Compound	System	Theory	Remark	Result
amorphous InGaZnO4 cooled from the melt at 3 K/ps	Ga atom (bonded to 4 O; to 5 O without the defect; 2.27 Å from the defect) at an O vacancy holding one H (charge -1; as H on metal; the missing O was bonded to 2 Ga and 2 Zn; nearest metals Zn at 1.3 Å, Zn at 1.6 Å, Ga at 2.3 Å, In at 2.8 Å and Ga at 3.2 Å)	r2SCAN	such values missed their lab check; a learned potential made the glass; it may ionize in a larger cell; metals trap two of the electrons, and in HSE06 such forms are almost never as stable as charge +1	nuclear quadrupole coupling constant C_Q of ⁷¹Ga 19.7 MHz; electric field gradient asymmetry parameter 0.36
amorphous mixed oxide of indium, gallium and zinc in the atomic proportions 4:1:1	Ga atom (bonded to 5 O; 3.87 Å from the defect) at an O vacancy holding one H (charge -1; as H on metal; the missing O was bonded to 3 In and 1 Ga; nearest metals In at 1.6 Å, In at 1.7 Å, In at 2.5 Å, In at 3.3 Å and In at 3.4 Å)	HSE06 on r2SCAN geometries	such values missed their lab check; a learned potential made the glass; it may ionize in a larger cell; metals trap two of the electrons, and in HSE06 such forms are almost never as stable as charge +1	nuclear quadrupole coupling constant C_Q of ⁷¹Ga 14.7 MHz
amorphous mixed oxide of indium, gallium and zinc in the atomic proportions 2:1:1	Ga atom (bonded to 4 O at 1.83 to 1.89 Å) (the highest in coupling of 3 such), defect-free, melt-quenched sample 6	r2SCAN	such values missed their lab check; a learned potential made the glass	nuclear quadrupole coupling constant C_Q of ⁷¹Ga 19.0 MHz; electric field gradient asymmetry parameter 0.10
amorphous mixed oxide of indium, gallium and zinc in the atomic proportions 3:2:1	Ga atom (bonded to 5 O at 1.80 to 2.06 Å), defect-free, melt-quenched sample 2	HSE06 on r2SCAN geometries	such values missed their lab check; a learned potential made the glass	nuclear quadrupole coupling constant C_Q of ⁷¹Ga -26.7 MHz